Simulation summary

We ran r2SCAN-D4/SMD//B3LYP-D4 with no outer waters on ligand substitution in aqueous medium ([Ru(OH)4(H2O)2] + C2H2O4 ⇄ [RuO(C2O4)(H2O)3] + 2 H2O) (ligand, in any protonation state: oxalate) (remark: not checked against measurements, and ωB97M-V/SMD's mean absolute error on binding constants is 9.3 log units) and found that its decadic logarithm of K_eq at 25 °C is 13.2.

When ligand substitution in aqueous medium ([Pt(OH)4(H2O)2] + C2H2O4 ⇄ [Pt(C2O4)(OH)2(H2O)2] + 2 H2O) (ligand, in any protonation state: oxalate) is calculated with ωB97M-V/SMD//B3LYP-D4 with no outer waters (remark: not checked against measurements, and ωB97M-V/SMD's mean absolute error on binding constants is 9.3 log units), the decadic logarithm of K_eq at 25 °C is 13.2 and the standard reaction free energy ΔG° at 25 °C is -75.1 kJ mol⁻¹.

When the formation of [WO2(C2H2O3)(OH)(H2O)]⁻ from [WO3(OH)]⁻ and C2H4O3 in water (ligand, in any protonation state: glycolate) is calculated with r2SCAN-D4/SMD//B3LYP-D4 with 12 explicit outer waters (remark: not checked against measurements, and ωB97M-V/SMD's mean absolute error on binding constants is 2.5 log units), the decadic logarithm of K_eq at 25 °C is 7.3.

When the aqueous complexation of [ReO3(OH)(H2O)] by C3H4O4 to produce [ReO3(C3H3O4)(H2O)2] (ligand, in any protonation state: malonate) is calculated with ωB97M-V/SMD//B3LYP-D4 with 12 explicit outer waters (remark: not checked against measurements, and ωB97M-V/SMD's mean absolute error on binding constants is 2.5 log units; a species may have a lower form), the decadic logarithm of K_eq at 25 °C is -2.4 and the standard reaction free energy ΔG° at 25 °C is 13.6 kJ mol⁻¹.

When the reaction of [Zr(C2H3O2)(OH)(H2O)5]²⁺ with C2H4O2 in water to give [Zr(C2H3O2)2(H2O)4]²⁺ and 2 H2O (ligand, in any protonation state: acetate) is calculated with ωB97M-V/SMD//B3LYP-D4 with no outer waters (remark: not checked against measurements, and ωB97M-V/SMD's mean absolute error on binding constants is 9.3 log units), the decadic logarithm of K_eq at 25 °C is 2.0 and the standard reaction free energy ΔG° at 25 °C is -11.4 kJ mol⁻¹.